Calculated properties

The band of the O-H stretch of weakly hydrogen-bonded OH bonded to Si (one mode per cell) at the reacting site after the step O-HfI3* + H → O-HfI2* + HI (earlier: HfI4 binds at O-H and loses I as HI) on α-cristobalite SiO2(101) surface with 4.9 single silanol groups per nm² (1.6 nm² cell) was studied in r2SCAN+rVV10 (remark: such values missed their lab check in r2SCAN+rVV10; the product may have lower forms; rough for a hydrogen-bonded group), where its anharmonic wavenumber (Morse estimate) equals 3321 cm-1.
The band of the free N-H stretch of hydrogen-bonded NH2 bonded to Si (the higher in wavenumber of 2 such; one mode per cell) at the reacting site before the step N-H* + N-Hf(NH2)3* → (N)2Hf(NH2)2* + NH3 (earlier: HfCl4 binds at N-H and loses Cl as HCl, then NH3 replaces the grafted group's Cl with NH2, releasing HCl (three times)) on β-Si3N4(0001) with NH2 and NH coverages of 6.0 and 6.0 nm⁻² (1.5 nm² cell) was studied in r2SCAN+rVV10 (remark: such values missed their lab check in r2SCAN+rVV10; rough for a hydrogen-bonded group), where its anharmonic wavenumber (Morse estimate) equals 3397 cm-1.